First-principles data

Crystal, Theory, Remark, Result
NaCl(100) [Fm-3m]/YCuS2(100) [Pnma] interface, r²SCAN+rVV10 with HSE06 band edges, -, valence-band offset (NaCl minus YCuS2) -2.75 eV; conduction-band offset (NaCl minus YCuS2) 1.28 eV
"P42/mnm MgF2(101) on Pnma YFeO3(110), fit 2", r²SCAN+rVV10 with HSE06 band edges, -, valence-band offset (MgF2 minus YFeO3) -2.92 eV; conduction-band offset (MgF2 minus YFeO3) 3.08 eV
"LiBr(110) [Fm-3m]/AlP(110) [F-43m] interface, coincidence cell 2", r²SCAN+rVV10 with HSE06 band edges, -, valence-band offset (LiBr minus AlP) -2.14 eV; conduction-band offset (LiBr minus AlP) 1.73 eV
PbTe(100) [Fm-3m]/MgO(100) [Fm-3m] interface, r²SCAN+rVV10 with HSE06 band edges, -, valence-band offset (PbTe minus MgO) 1.96 eV; conduction-band offset (PbTe minus MgO) -4.35 eV
MgCl2(0001) [P-3m1]/SnO2(100) [P4_2/mnm] interface, r²SCAN+rVV10 with HSE06 band edges, -, valence-band offset (MgCl2 minus SnO2) 0.0309 eV; conduction-band offset (MgCl2 minus SnO2) 4.18 eV
F-43m LiZnP(110) on F-43m ZnSe(110), r²SCAN+rVV10 with HSE06 band edges, -, valence-band offset (LiZnP minus ZnSe) 0.904 eV; conduction-band offset (LiZnP minus ZnSe) 0.414 eV
Fd-3m Si(110) on Pnma Ca3SiO(100), r²SCAN+rVV10 with HSE06 band edges, -, valence-band offset (Si minus Ca3SiO) -0.776 eV; conduction-band offset (Si minus Ca3SiO) -0.213 eV
YScO3(110) [Pnma]/YTaO4(001) [P2/c] interface, r²SCAN+rVV10 with HSE06 band edges, -, valence-band offset (YScO3 minus YTaO4) 0.270 eV; conduction-band offset (YScO3 minus YTaO4) 0.941 eV
GaP(110) [F-43m]/La2Zr2O7(110) [Fd-3m] interface, r²SCAN+rVV10 with HSE06 band edges, -, valence-band offset (GaP minus La2Zr2O7) 2.72 eV; conduction-band offset (GaP minus La2Zr2O7) -0.618 eV
MgBr2(0001) [P-3m1]/La2O3(0001) [P-3m1] interface, r²SCAN+rVV10 with HSE06 band edges, -, valence-band offset (MgBr2 minus La2O3) -2.03 eV; conduction-band offset (MgBr2 minus La2O3) -1.85 eV
CdCl2(0001) [R-3m]/SbI3(0001) [R-3] interface, r²SCAN+rVV10 with HSE06 band edges, -, valence-band offset (CdCl2 minus SbI3) -2.59 eV; conduction-band offset (CdCl2 minus SbI3) 0.0845 eV
CdCl2(0001) [R-3m]/RbYS2(11-20) [R-3m] interface, r²SCAN+rVV10 with HSE06 band edges, -, valence-band offset (CdCl2 minus RbYS2) -3.44 eV; conduction-band offset (CdCl2 minus RbYS2) -1.80 eV
F-43m CuI(100) on P42/ncm AuI(001), r²SCAN+rVV10 with HSE06 band edges, -, valence-band offset (CuI minus AuI) 0.884 eV; conduction-band offset (CuI minus AuI) 1.34 eV
BN(0001) [P6_3/mmc]/AlSb(110) [F-43m] interface, r²SCAN+rVV10 with HSE06 band edges, -, valence-band offset (BN minus AlSb) -1.72 eV; conduction-band offset (BN minus AlSb) 2.25 eV
SrCl2(111) [Fm-3m]/InN(11-20) [P6_3mc] interface, r²SCAN+rVV10 with HSE06 band edges, -, valence-band offset (SrCl2 minus InN) -2.07 eV; conduction-band offset (SrCl2 minus InN) 3.89 eV
Li2O(111) [Fm-3m]/CaSc2O4(100) [Pnma] interface, r²SCAN+rVV10 with HSE06 band edges, -, valence-band offset (Li2O minus CaSc2O4) -0.703 eV; conduction-band offset (Li2O minus CaSc2O4) 0.768 eV
InP(110) [F-43m]/RuSb2(010) [Pnnm] interface, r²SCAN+rVV10 with HSE06 band edges, -, valence-band offset (InP minus RuSb2) -0.231 eV; conduction-band offset (InP minus RuSb2) 0.629 eV
ZnS(110) [F-43m]/La2GeI2(0001) [R-3m] interface, r²SCAN+rVV10 with HSE06 band edges, -, valence-band offset (ZnS minus La2GeI2) -1.39 eV; conduction-band offset (ZnS minus La2GeI2) 1.38 eV
Mg3Sb2(0001) [P-3m1]/RbHoO2(10-14) [R-3m] interface, r²SCAN+rVV10 with HSE06 band edges, 4f levels left out, valence-band offset (Mg3Sb2 minus RbHoO2) 3.48 eV; conduction-band offset (Mg3Sb2 minus RbHoO2) -1.06 eV
ZnF2(101) [P4_2/mnm]/Te2O5(001) [P2_1] interface, r²SCAN+rVV10 with HSE06 band edges, -, valence-band offset (ZnF2 minus Te2O5) -1.27 eV; conduction-band offset (ZnF2 minus Te2O5) 1.54 eV
CaCrO4(100) [I4_1/amd]/LuVO4(100) [I4_1/amd] interface, r²SCAN+rVV10 with HSE06 band edges, -, valence-band offset (CaCrO4 minus LuVO4) -0.544 eV; conduction-band offset (CaCrO4 minus LuVO4) -1.41 eV
P4/nmm LaOBr(001) on C2/c Ba2ZnO3(001), r²SCAN+rVV10 with HSE06 band edges, -, valence-band offset (LaOBr minus Ba2ZnO3) -2.23 eV; conduction-band offset (LaOBr minus Ba2ZnO3) -1.68 eV
P4/nmm PbBrF(001) on F-43m ZnTe(110), r²SCAN+rVV10 with HSE06 band edges, -, valence-band offset (PbBrF minus ZnTe) -2.15 eV; conduction-band offset (PbBrF minus ZnTe) -0.922 eV
GeS(001) [Pnma]/CuBSe2(101) [I-42d] interface, r²SCAN+rVV10 with HSE06 band edges, -, valence-band offset (GeS minus CuBSe2) 0.117 eV; conduction-band offset (GeS minus CuBSe2) -0.539 eV